Computed values

- CaRu₂Al₂B (space group P4/mmm): r2SCAN volume 16.2 Å^3/atom
- Na₃AmF₆ (space group P2₁/c): r2SCAN net spin moment 0.60 μB/atom
- BaYTe₂F (space group P4/mmm): r2SCAN+rVV10 elastic modulus c11 109 GPa, elastic modulus c12 25.8 GPa, elastic modulus c13 12.4 GPa, elastic modulus c33 139 GPa, elastic modulus c44 16.2 GPa, elastic modulus c66 24.8 GPa
- Ba2Sr2Pt3 (space group C2/m): r2SCAN ε1 at 633 nm 2.9, imaginary dielectric function ε2(633 nm) 8.6